Simulation summary

[r²SCAN, against HSE06's band edges] monoclinic rubidium gallium oxide Rb₃GaO₃ (C2/m, #12), N substituting for O: depth ΔE of the deepest defect level from the closer of Ec and Ev = 1.59 eV, position of the defect's donor level below E_CBM = 3.26 eV, acceptor ionization energy of the dopant = 2.50 eV
[r²SCAN, against HSE06's band edges] cubic PoO₂ (Fm3̄m, #225), Bi substituting for Po: depth ΔE of the deepest defect level from the closer of Ec and Ev = 0.59 eV, position of the defect's donor level below E_CBM = 1.99 eV, acceptor ionization energy of the dopant = 0.59 eV
[r²SCAN, against HSE06's band edges] spinel CdSc₂S₄, P substituting for S: depth ΔE of the deepest defect level from the closer of Ec and Ev = 0.95 eV, acceptor ionization energy of the dopant = 0.95 eV
[r²SCAN+rVV10, against HSE06's band edges] β-V₂O₅, H interstitial defect: depth ΔE of the deepest defect level from the closer of Ec and Ev = 0.22 eV, donor level of interstitial hydrogen below the conduction-band minimum = 0.22 eV